First-principles data

At the DFT-r2SCAN level, wurtzite Ga0.75Sc0.25N with compensating vacancies on 2.08% of the cation sites and compensating vacancies on 2.08% of the N sites (stress-free, one quasi-random Ga35Sc12N47 cell) (remark: not checked against measurements) shows a static relative permittivity ε_r normal to c at constant strain of 10.52 and an ε_33^S (static) of 12.71.

At the optB88-vdW//r2SCAN+rVV10 level, Mo(CO)6 adsorbed on a full inhibitor layer of 1-hexyne (bound by BuCCH → C6H9* + ½ H2; 5.4 per nm²), less one molecule per cell, on clean tungsten (110) surface (surface cell area 1.48 nm²) (remark: not checked against measurements; its electronic state is in doubt) shows a molecular adsorption energy (negative if bound) of -0.61 eV.

At the r2SCAN+rVV10 level, one Ni atom on free-standing graphene with a divacancy rebuilt as three pentagons and three heptagons (at the transition state for passing through) shows a distance of the atom from the monolayer mid-plane of 0.01 Å, a Bader charge of Ni of 0.60 e, a minimum Ni–C distance of 1.73 Å and an energy penalty for distorting the sheet of 5.53 eV.

At the RPBE//rev-vdW-DF2 level, the reaction RhCp(CO)2* → Rh(CO)2* + (Cp)* on Rh(111) precovered with 5.7 NH per nm² (1.57 nm² cell) (remark: the barrier may be too high, as the path starts above the reactants' lowest state; DFT didn't follow the whole path) shows an activation barrier relative to the adsorbed reactant of 1.17 eV and an E_TS − E(gas-phase reactant) of 0.70 eV.

According to r2SCAN-D4//ωB97X-D3(BJ), I atom loss from gaseous SiFI to form SiF (remark: not checked against measurements) has a bond dissociation energy at 0 K of 3.14 eV.

According to DFT-HSE06, the Nb_Si defect in α-quartz silica (charge 0, spin 1/2, about C2 symmetry, nucleus: Nb with 4 O at 1.89 to 1.90 Å, part of the defect and with the most spin) (remark: transition-metal guests' couplings missed their lab check; the orbital term is left out, and may be large) has an anisotropic hyperfine constant b of ⁹³Nb (A∥ = a + 2b) of 77.3 MHz.

According to LDA + Kubo-Greenwood on PBEsol geometries, randomly distributed C interstitials in cubic scandium trialuminide (Al₃Sc) [#221] (12.0 defects per 100 lattice sites, static lattice, directionally averaged) (remark: not checked against measurements) has a residual (zero-temperature) resistivity of 104 uOhm cm and a ρ_res/c (c = defect concentration) of 8.7 μΩ cm per % of sites.

At the rev-vdW-DF2 level, solid C8H24GeN4O4 (SMILES CN(C)[O][Ge]([O]N(C)C)([O]N(C)C)[O]N(C)C) (molecular crystal, space group P-1, 2 formula units per primitive cell) shows a dens. of 1.418 g/cm³.

At the rev-vdW-DF2 level, an ordered monolayer of the thiol C6H6S (R-SH → RS* + H*, R = phenyl, H* on a surface anion) on adsorbate-free anatase TiO₂(101) (molecular coverage 3.45 nm⁻², 2 per periodic cell) (remark: this kind of calculation missed its lab check; such changes were mostly too negative) shows a coating-induced vacuum level shift without band bending of -0.50 eV.

According to HSE06 (partly with r2SCAN force constants) + T-matrix, the Zn_C defect in cubic carbon (C) [#227] (charge state -2) (remark: not checked against measurements; from a small supercell, whose images affect the defect strongly) has a resonant frequency of phonon–defect scattering of 8.1 THz.

According to HSE06 on r2SCAN geometries, an In atom (with a share of the trapped electrons; neighbours O at 2.28 and 2.30 Å; nearest metal Zn at 3.41 Å; 3.56 Å from the defect) at interstitial H (charge -1; as a hydroxyl; nearest metals Ga at 2.3 Å, In at 2.6 Å, Zn at 3.0 Å, Ga at 3.1 Å and In at 3.1 Å) in low-density amorphous InGaZnO₄ (4.75 g/cm³) (remark: such values missed their lab check, which had only other elements; a learned potential made the glass; metals trap two of the electrons, and in HSE06 such forms are almost never as stable as charge +1) has an indium-115 quadrupolar coupling C_Q of 302 MHz and an EFG tensor asymmetry of 0.27.

According to rev-vdW-DF2, an ordered monolayer of the phosphonic acid C7H9O3P (R-PO(OH)2 → RPO3H* + H*, R = benzyl, H* on a surface anion) on unmodified Cu₂O (111) surface (molecular coverage 3.23 nm⁻², 1 per periodic cell) (remark: this kind of calculation missed its lab check; such tilts were far too large; a non-stoichiometric surface may be more stable; includes a rearrangement of the surface) has an inclination of the molecular tails to the surface normal of 26 degrees.

According to harmonic transition-state theory on optB88-vdW//rev-vdW-DF2, the decomposition SiHI* → SiH* + I* over Si-terminated IrSi(011), indexed with b < a < c (remark: the same calculation in rev-vdW-DF2 missed its lab check on barriers) has a log10(k_f/s⁻¹) at 200 °C of 8.3, a log10(k_f/s⁻¹) at 300 °C of 9.1, a log10(k_f/s⁻¹) at 400 °C of 9.6 and a log10 k_b (s⁻¹ per site, unit coverages) at 300 °C of 9.6.

At the DFT-r2SCAN level, the F_O defect in cubic strontium titanate shows a net atomic charge of F from Bader analysis, defect charge state +1 of -0.84 e.

At the ωB97X-D3(BJ) level, gaseous ZrCl3(OSiH3) (name: trichloro(siloxo)zirconium) shows a net Hirshfeld charge on the Zr atom of 0.72 e, a per-atom Cl Hirshfeld charge of -0.18 e and a Hirshfeld charge on the siloxo ligand of -0.17 e.

According to scalar-relativistic r2SCAN, a pair of neutral Zr and Ag atoms in vacuum (lowest-energy state found, classical scattering from the repulsive branch, Zr incident on Ag at rest, as a function of laboratory energy) (remark: not checked against measurements) has a nuclear stopping cross section per target atom at a projectile energy of 185 eV of 439 eV Å², a nuclear stopping cross section per target atom at a projectile energy of 554 eV of 850 eV Å², a nuclear stopping cross section per target atom at a projectile energy of 1846 eV of 1640 eV Å² and a nuclear stopping cross section per target atom at a projectile energy of 5537 eV of 2630 eV Å².